DFT results

Calculations on tetragonal Mo-Ta compound Mo₃Ta₅ in P4/mmm with PET-OMat-S (machine-learned potential) yield a formation energy per atom of -0.16 eV per atom.

With DD-r2SCANH, we obtain for KCN in Pmmn a calculated Eg (direct) of 10.31 eV.

Calculations on TiFe2In in P4/mmm with WC (remark: doubtful: it includes the strain energy of another functional's geometry) yield a formation energy per atom of 0.01 eV per atom.

With mTASK, we obtain for tetragonal rubidium magnesium antimonide RbMg₄Sb₃ in P4/mmm (-0.5% uniaxial deformation along [001]) a directionally averaged hole effective mass (harmonic mean) of 0.586 m_e.

Calculations on cubic Y-Os compound YOs₂ in Fd3̄m with PBEsol yield a lowest optical phonon frequency at Γ (imaginary shown as negative) of 53.19 1/cm.

Calculations on trigonal ordered VS₁.₅Se₀.₅ in P3m1 (same cell size and shape as Cr₂S₃Se) with r2SCAN+D3(BJ) yield a mean distance to the closest neighbouring atom of 2.335 Å and an average nearest-neighbor distance at the 6-coordinate V site of 2.348 Å.

Calculations on rhombohedral AlB₄NP₄ in R3m (under 5 GPa pressure) with GFN1-xTB (tight binding) yield a calculated bandgap of 0.00 eV.

Calculations on triclinic C₆F₈O₄ in P1̄ (under 3 GPa pressure) with r2SCAN+D3(BJ) yield an atomic volume of 10.2 Å^3/atom.

Calculations on orthorhombic Co-Pt compound CoPt₅ in Cmmm with EAM (force field) yield a Voigt–Reuss–Hill shear modulus of 76.97 GPa, an aggregate Young's modulus Y (VRH) of 212.0 GPa, a Poisson's ratio from the Hill-averaged bulk and shear moduli of 0.377, a longitudinal wave velocity of the polycrystalline aggregate of 4.417 km s⁻¹, a vt (polycrystal) of 1.962 km s⁻¹ and a Debye temperature (elastic) of 271.4 K.

With LDA, we obtain for tetragonal tungsten iron boride W₂FeB₂ in P4/mbm (remark: doubtful: it includes the strain energy of another functional's geometry) a formation energy per atom of -0.45 eV per atom.

With r2SCAN+D3(BJ), we obtain for trigonal ScHBrI in P3m1 a calculated Eg (direct) of 2.503 eV.

With HSE06, we obtain for tetragonal Ti-Nb-Bi compound TiNbBi in P4/nmm an atomic volume of 19.4 Å^3/atom.

With PBE0, we obtain for orthorhombic Ca-Gd-Ir-Pt compound CaGdIrPt in Amm2 a maximum atom-resolved spin moment of 6.909 μ_B.

With PBEsol, we obtain for rhombohedral ordered Mg₀.₅Zn₀.₅S₀.₇₅Te₀.₂₅ in R3m (same cell size and shape as Mg₂Cd₂S₃Te) an elastic tensor component C44 of 15.80 GPa, a Poisson's ratio from the Hill-averaged bulk and shear moduli of 0.250, a longitudinal wave velocity of the polycrystalline aggregate of 4.225 km s⁻¹, a vt (polycrystal) of 2.438 km s⁻¹ and a Debye temperature (elastic) of 271.6 K.

Calculations on Au2Se in Pn-3m with HSE06 yield an incompressibility of 59 GPa.

With RPA@PBEsol, we obtain for PtNi2 in P-3m1 (remark: doubtful: it includes the strain energy of another functional's geometry) a formation energy per atom of -0.04 eV per atom.

Calculations on rhombohedral distrontium nitride in R3̄m with rev-vdW-DF2 yield a formation energy per atom of -0.69 eV per atom.

Calculations on rhombohedral Sc-Ag-Ni-Al compound Sc₄Ag₂NiAl in R3̄m with r²SCAN yield an atomic volume of 18.8 Å^3/atom.

With HSE06, we obtain for cubic W-Ni-Ga compound W₆NiGa in Pm3̄ (biaxially strained by +3.6% in the (110) plane, cell otherwise fixed) an electronic DOS in a window of about ±0.2 eV centered on the Fermi energy of 0.345 states/eV per atom.

Calculations on rhombohedral ordered Cd₀.₇₅Zn₀.₂₅Se in R3m with BEEF-vdW yield a calculated Eg (direct) of 0.516 eV.

Calculations on orthorhombic titanium(II) chloride in Fmm2 (ε_biax = -0.5% in the (010) plane) with HSE06+D3 yield a maximum first-shell bond length around titanium of 2.431 Å and a relative change in the (010) interplanar spacing of 0.092 %.

Calculations on orthorhombic elemental bromine in Pbcm with LDA yield an effective mass of electrons of 0.63 m_e.

Calculations on hexagonal dilithium peroxide (+0.75% uniaxial deformation along [11̄00]) with PBEsol yield an effective mass of electrons of 0.90 m_e.

Calculations on wurtz-kesterite Li₂ZnSnS₄ with r²SCAN yield a formation energy per atom of -1.07 eV per atom.

With GW (G₀W₀@HSE06), we obtain for cubic ordered Hg₀.₇₅Cd₀.₂₅S in P4̄3m a calculated Eg (direct) of 0.704 eV and a median optical excitation energy of 4.375 eV.

Calculations on rhombohedral ordered MgGa₀.₅Al₁.₅O₄ in R3m (biaxially strained by +2.4% in the (101̄0) plane, cell otherwise fixed) with GW (G₀W₀@r2SCAN) yield a calculated bandgap of 5.98 eV.

With PET-MAD-S 1.6 (machine-learned potential), we obtain for rhombohedral Hf-Nb-Mo compound Hf₂NbMo₃ in R3̄m an atomic volume of 18.4 Å^3/atom.

Calculations on triclinic C₂₄H₁₈N₆ in P1̄ (under 1 GPa pressure) with r2SCAN+rVV10 yield a calculated Eg (direct) of 0.218 eV.

With SG4, we obtain for hexagonal Y-Au-Mg compound Y₃Au₂Mg₃ in P6̄2m an atomic volume of 24.2 Å^3/atom.

With SCAN, we obtain for tetragonal Ti-Pt-Al compound TiPt₂Al in P4/mmm (biaxially strained by -3% in the (001) plane, cell otherwise fixed) a calculated bandgap of 0.00 eV.

With PET-OMat-S (machine-learned potential), we obtain for trigonal Co-Au-Cu compound CoAu₄Cu₃ in P3m1 (remark: without LO-TO splitting) a highest-frequency Γ mode without LO–TO splitting of 225 1/cm.

With LDA, we obtain for TiHfCN in R3m an atomic volume of 10.5 Å^3/atom.